DFT results

Within r²SCAN+D3(BJ)-ATM+SOC, a (001)-oriented surface of orthorhombic Sc₃Se (No. 63) (12.7 Å thick layer) is found to have a surface energy of 1.7 J/m².